Compound	Symmetry	Case	Theory	Remark	ΔE$_{sub}$ [eV]
Na2AuSn3	P63/mmc	Cd substituting for Na (6-fold site), 1 in 8	DFT-r2SCAN	-	1.23
LaCuO3	R-3c	P substituting for Cu, 1 in 8	DFT-r2SCAN	doubtful	-5.83
D019 Co$_3$W	-	substitutional titanium on the cobalt site, substitution level 1/18	PET-OMat-S (machine-learned potential)	-	0.65
hexagonal B$_2$BaPt$_8$Sr	P6/mmm, hexagonal	substitutional gallium on the boron site, substitution level 1/6	DFT-r2SCAN	-	0.46
tetragonal Ge$_2$SiSr$_5$	I4/mcm, tetragonal	substitutional lead on the silicon site, substitution level 1/4	PET-OMAD-S (machine-learned potential)	-	-0.76
hexagonal pentatitanium trisilicide	-	substitutional bismuth on the silicon site, substitution level 1/18	r2SCAN+rVV10	-	2.14
tetragonal AgIn$_2$Zr	P4/mmm, tetragonal	substitutional hafnium on the zirconium site, substitution level 1/8	PET-OMAD-S (machine-learned potential)	-	0.50
tetragonal AgBaGeMg$_2$	I4mm, tetragonal	substitutional zinc on the germanium site, substitution level 1/5	TM	doubtful: it includes the strain energy of another functional's geometry	1.45
triclinic PbSSnTe	P$\bar{1}$, triclinic	substitutional iodine on the tellurium site (next to 4 Pb and 2 Sn), substitution level 1/8	DFT-PBEsol	doubtful	-0.21
orthorhombic perovskite PZO	Pbam, orthorhombic	substitutional tin on the lead site (8-fold site), substitution level 1/8	DFT-r2SCAN	-	0.33
InS (indium monosulfide)	-	substitutional tin on the indium site in a sheet, substitution level 1/18	DFT-r2SCAN	-	1.65
monoclinic RbS$_5$Tl	Cm, monoclinic	substitutional tellurium on the sulfur site (site 3 of 3), substitution level 1/20	DFT-PBEsol	-	0.28